First-principles data

Compound  Space group  Case  Theory  Average outward displacement of the defect's nearest neighbors [angstrom]  Displacement d_max of the most displaced host atom [angstrom]
Hf6PtBi  Pm-3  neutral Bi vacancy, 32-atom cell  r2SCAN meta-GGA  -0.034  0.037
HgZn₃SSe₃  P1, #1  neutral Hg antisite on the Zn site (next to 2 S and 2 Se), calculated in a cell of 32 atoms  HSE06 hybrid DFT  0.165  0.176
Pt5S3Se6Te  P3m1  neutral Se vacancy (site 5 of 6), 45-atom cell  r²SCAN+D3(BJ)  -0.013  0.127
LiInRh4O8  F-43m  neutral O vacancy (next to 1 In and 3 Rh), 28-atom cell  r2SCAN meta-GGA  -0.197  0.473
VPt₁₂Au₃  P4/mmm, #123  neutral Pt-site vacancy (site 1 of 5), calculated in a cell of 32 atoms  r2SCAN meta-GGA  -0.074  0.115
Zr5Ge3N  P63/mcm  neutral N vacancy, 36-atom cell  r2SCAN meta-GGA  0.086  0.087
CrIr₂  P6̄2m, #189  neutral Ir-site vacancy (13-fold site), calculated in a cell of 27 atoms  r2SCAN meta-GGA  -0.033  0.053
Ti₂RhPtGa₂  P6̄m2, #187  neutral Ti-site vacancy, calculated in a cell of 36 atoms  r2SCAN meta-GGA  -0.039  0.200
NbWMo₂Se₈  Cm, #8  neutral Se-site vacancy (site 4 of 8), calculated in a cell of 24 atoms  r²SCAN+rVV10  -0.036  0.049
Ti₂NiAl  P4/mmm, #123  neutral Ni-site vacancy, calculated in a cell of 32 atoms  r2SCAN meta-GGA  0.006  0.091
LiBaSb  P6₃/mmc, #194  neutral Li-site vacancy, calculated in a cell of 24 atoms  DFT (PBEsol)  0.082  0.095
Ti₅Ru₄Cu  P4/m, #83  neutral Ti-site vacancy (next to 8 Ru), calculated in a cell of 30 atoms  r2SCAN meta-GGA  0.036  0.110